Simulation summary

Crystal & Symmetry & Case & Method & Remark & Result \\
\hline
ScNbPd6 & #123 & Au incorporated on the Pd sublattice (next to 4 Nb and 8 Pd), 1 in 24 & HSE & - & density of states within about 0.4 eV of the Fermi level 0.357 states/eV per atom \\
Rb2K2CdBi2 & #166 & Hg incorporated on the Cd sublattice, 1 in 4 & r²SCAN & - & lattice constant a 6.295 Å; lattice constant c 30.15 Å; mean distance from the doped site to its 2 nearest neighbours 2.764 Å; change in volume per atom -0.234 % \\
Tc2P3 & C2/m & - & r²SCAN & - & density of states within about 0.2 eV of the Fermi level 0.261 states/eV per atom \\
Cu2GeTe3 & #44 & - & HSE12s & - & calculated band gap 0.00 eV \\
Co4InSe8 & #216 & neutral antisite In on the Co sublattice, 26-atom cell & rMS-RPBEl & - & density of states within about 0.4 eV of the Fermi level 0.489 states/eV per atom \\
HfVS2Se2 & - & neutral Hf vacancy in a sheet, 36-atom cell & GGA-PBEsol & - & height between the outermost atoms 3.264 Å; mean outward shift of the defect site's first shell of neighbours -0.064 Å; largest shift of a host atom 0.357 Å \\
SrAgAl2Si(100) & #44 & 8.4 Å film & HSE & doubtful: it includes the strain energy of another functional's geometry & surface energy 1.02 J/m2 \\
BaCa2Sn(110) & #63 & 9.5 Å film & r²SCAN & - & density of states within about 0.2 eV of the Fermi level 0.810 states/eV per atom \\
ordered Sc2Cd0.5Zn0.5O4 & #216 & neutral antisite Cd on the Sc sublattice, 28-atom cell, from the pure elements & r²SCAN & - & defect formation energy 8.36 eV \\
CaAuAgIn & #216 & neutral antisite Ag on the In sublattice, 32-atom cell & HISS & - & density of states within about 0.4 eV of the Fermi level 0.294 states/eV per atom \\
In3Ga4As7 & #1 & neutral antisite Ga on the In sublattice (site 1 of 3), 28-atom cell, from the pure elements & GGA-PBEsol & - & defect formation energy -0.21 eV \\
In3Te & R-3m & (11-20) surface, 6.2 Å film & HSE & doubtful: it includes the strain energy of another functional's geometry & surface energy 0.27 J/m2 \\
LiNbO2 & P63/mmc & Se substituting for O, 25% Se & PBEsol+DMFT & - & largest lasting moment of a d shell in the paramagnet 0.000 μB; largest instantaneous moment of a d shell 1.610 μB \\
Ti2Sn & #194 & Sb incorporated on the Sn sublattice, 1 in 12 & HSE & - & substitution energy -0.14 eV \\
SrMg4Pd2 & P42/mnm & neutral Pd vacancy, 28-atom cell, from the pure elements & r²SCAN & - & defect formation energy 1.88 eV \\
HgZn5Te6 & #146 & Sb incorporated on the Te sublattice (site 2 of 4), 1 in 12 & GGA-PBEsol & - & lattice constant a 7.460 Å; lattice constant c 21.47 Å; mean distance from the doped site to its 4 nearest neighbours 2.576 Å; change in volume per atom -0.471 % \\